DFT results

With rVV10, we obtain for ordered W0.5Mo0.5Te2 (P21/m) (under biaxial strain of -1.2% in the (001) plane) a density of states within about 0.4 eV of the Fermi level of 0.308 states/eV per atom and a mean in-plane stress, positive in tension of -1.621 GPa.